1. N dangling bond (backed by three Ga) with S in place of the N near the interface of SiO2 on the polar faces of GaN, 1.0 Å inside GaN from interface 2, SiO2/GaN on the (000-1) N face: TASK (remark: one site in one model; shallow levels aren't counted) charge state stable throughout the band gap of GaN 0.00 e
2. N dangling bond (backed by three Ga) with added H near the interface of Al2O3 on GaN(0001), 1.3 Å inside GaN from interface 2, Al2O3/GaN on the (000-1) N face: HSE06 hybrid DFT (remark: one site in one model; shallow levels aren't counted; a lower structure may be missing) charge state stable throughout the band gap of GaN 0.00 e
3. Si dangling bond (backed by three N) with added OH near the interface of Si3N4 on the polar faces of GaN, 1.0 Å inside the a-Si3N4 layer, measured from interface 2 with the N-face (000-1) of GaN: HSE06 hybrid DFT (remark: one site in one model; shallow levels aren't counted; a lower structure may be missing) charge state stable throughout the band gap of GaN 0.00 e
4. vacant N site close to the coherent, pseudomorphic Al0.25Ga0.75N/GaN(0001) interface, d = 1.6 Å from interface 1 into GaN, (0001) Ga-face of GaN abutting Al0.25Ga0.75N, NN: 4 Ga: r2SCAN meta-GGA (remark: one site in one model; shallow levels aren't counted) charge state stable throughout the band gap of GaN 1 e